First-principles data

Ga3Cu2 in P-3m1; DFT-PBEsol; DOS near E_F (about ±0.2 eV) 0.382 states/eV per atom
SnGe3C2 in P3m1, under 5 GPa pressure; WC; DOS near E_F (about ±0.2 eV) 0.185 states/eV per atom
TaW4 in R-3m, +2% biaxial strain in the (11-20) plane; PET-OMAD-S (machine-learned potential); cell volume per atom 16.4 A^3/atom
KHg2InSe4 in I222; DFT-PBEsol; lowest zone-center optical phonon frequency (negative if imaginary) 34.31 1/cm; mean electronic dielectric constant ε_∞ 7.013; n_avg (long-wavelength limit, mean over directions) 2.648
Al2PSb in Pmc21; DFT-PBEsol; computed band gap 0.78 eV
ZnCd2MgSe4 in R3m; HSE03; cell volume per atom 26.9 A^3/atom
Bi2O2S in P-3m1; DFT (r2SCAN); computed band gap 1.95 eV
MgCdGe2As4 in I-4; DFT (r2SCAN); lowest zone-center optical phonon frequency (negative if imaginary) 59.11 1/cm; average lattice thermal conductivity at 300 K 8.971 W/m·K; 300 K lattice thermal conductivity (LTC) transverse to the c axis 9.081 W/m·K; c-axis phonon thermal conductivity κ_ph at T = 300 K 8.750 W/m·K; average lattice thermal conductivity of the isotopically pure crystal at 300 K 9.149 W/m·K
TiNb in Cmmm; DFT (LDA); DOS near E_F (about ±0.2 eV) 1.616 states/eV per atom; mean Fermi velocity ⟨v_F⟩ 3.783 10⁵ m/s
Pb2CuNi in P-3m1; DFT (LDA); DOS near E_F (about ±0.2 eV) 0.543 states/eV per atom; mean Fermi velocity ⟨v_F⟩ 7.143 10⁵ m/s
PtCa2YBa in P4/mmm; DFT-PBEsol; lowest zone-center optical phonon frequency (negative if imaginary) 41.26 1/cm
SrTiN2 in P4/nmm; DFT-PBEsol (remark: without LO-TO splitting); highest-frequency Γ mode without LO–TO splitting 811 1/cm
BaCa2PBi in P4mm; DFT (r2SCAN); mass density 3.917 g/cc; nearest-neighbor distance averaged over all atoms 2.945 Å; lattice constant a 5.315 Å; c 6.864 Å; mean bond length between the Bi site and its 4 nearest neighbours 3.334 Å
cassiterite (SnO2), ε_[001] = +3.6%, uniaxial; rigid-ion Morse (force field); energy relative to the unstrained structure 15.94 meV/atom; axial stress under uniaxial loading (tensile positive) 11.70 GPa
AuIrHf4 in P4/mmm, ε_[001] = +3%, uniaxial; hybrid DFT (HSE06); computed band gap 0.00 eV
NbTaSc2O8 in P-1; hybrid DFT (HSE06); average distance between Nb and its 6 nearest neighbours 1.981 Å